Q: What does ωB97M-V//ωB97X-D3(BJ) give for gaseous AlMe(OH)⁻ (anion of: hydroxo(methyl)aluminium)?
A: The multiplicity of the electronic ground state is 1.

Q: What does ωB97M-V//ωB97X-D3(BJ) give for gaseous Ru(tBu-dad)⁺ (cation of: (1,4-di-tert-butyl-1,4-diazabutadiene)ruthenium)?
A: The multiplicity of the electronic ground state is 2.

Q: What does ωB97M-V//ωB97X-D3(BJ) give for gaseous VOCl2⁺ (cation of: dichlorooxovanadium)?
A: The multiplicity of the electronic ground state is 1.

Task: estimate the ωB97M-V//ωB97X-D3(BJ) result for gaseous MoF2Cl3⁻ (anion of: trichlorodifluoromolybdenum).
Answer: multiplicity of the electronic ground state 3